Calculations on N$_{2}$O* dissociation to N$_{2}$* and O* on Ru(0001) with 1.9 preadsorbed methylcyclopentadienyl groups per nm² (1.59 nm² cell) with rev-vdW-DF2 (remark: this method missed its lab check on clean surfaces' barriers) yield an activation barrier from the adsorbed reactant of 0.17 eV, a reverse activation barrier from the separately adsorbed products of 2.90 eV and an energy of the transition state relative to the gas-phase reactant of -1.23 eV.